DFT results

According to r2SCAN, NaRhS2 (R3m) has a difference 1/ε∞ − 1/ε0 behind the cooling of 0.0297.